Simulation summary

CsNaMg2H6 (Fm-3m, #225)
functional: r2SCAN meta-GGA
density: 2.61 g/cm³
energy above competing phases: 70 meV/atom
cohesive energy: 2.17 eV/atom

NiCu2Zn3 (P4/mmm)
functional: r2SCAN meta-GGA
density: 8.70 g/cm³
energy above competing phases: 9 meV/atom
cohesive energy: 2.96 eV/atom
states at Fermi level: 0.35 per eV per atom

K2Rh5B4 (Fmmm, #69)
functional: r2SCAN meta-GGA
density: 6.67 g/cm³
energy above competing phases: 80 meV/atom
cohesive energy: 5.12 eV/atom
states at Fermi level: 0.36 per eV per atom

HfO2: polar orthorhombic HfO2 with 1 N added and 3 O removed, in charge state −1, structure 3f42eb
functional: our DFT code (PBEsol)
energy from the start: 0.10 eV

ilmenite NaBiO3 (R-3), gap: HSE06, wavelength: 589, thickness: 500
functional: r2SCAN with independent particles and HSE06's gap
electronic permittivity by independent particles: 4.05

Si: silicon with 1 Pt and 1 H added, structure 06604e
functional: our DFT code (PBEsol)
energy from the start: -0.19 eV

H2O on the −1%-strained MgO(001) surface
functional: PBE-D3
distance from the site: 2.26 Å
shift of the vacuum level: 0.16 eV

BP, doped with 10^16.3 cm⁻³ Be, grown at 1100 °C with anion share 0.5
functional: VASP (PBEsol with hybrid band edges)
log10 of the holes per cm³: 16.28
log10 of the solubility per cm³: 18.90
supersaturation: -1.02 eV

LaCI (C2/m, #12)
functional: r2SCAN+rVV10
volume: 28.4 Å³/atom

lithium hexachloroniobate (LiNbCl6) (R-3, #148)
functional: HSE06 hybrid DFT
theoretical least direct gap: 3.24 eV

Na2IrB (P-3m1, #164)
functional: r2SCAN meta-GGA
volume: 19.8 Å³/atom

LaRhAs (110) (I41md, #109)
functional: GGA-PBE
surface energy: 0.97 J/m2